First-principles data

DFT-r2SCAN gives YO (space group Fm-3m) a bulk modulus of 155 GPa.